Computed values

TaWS2Se2 in No. 187, neutral W vacancy, 24-atom host supercell by PBE+D3(BJ) -> mean outward shift of the defect site's first shell of neighbours 0.052 Å, largest shift of a host atom 0.093 Å
SiGe in Imm2, neutral Si vacancy (site 3 of 5), 30-atom cell by DFT (PBEsol) -> mean outward shift of the defect site's first shell of neighbours -0.227 Å, largest shift of a host atom 0.244 Å
ordered Hf0.5Zr0.5N in No. 166, neutral Hf antisite on the Zr site, 28-atom host supercell by DFT (r2SCAN) -> mean outward shift of the defect site's first shell of neighbours -0.051 Å, largest shift of a host atom 0.051 Å
ordered In0.5Ga0.5P0.5As0.5 in No. 160, neutral Ga antisite on the In site, 28-atom host supercell by DFT (PBE) -> mean outward shift of the defect site's first shell of neighbours -0.137 Å, largest shift of a host atom 0.144 Å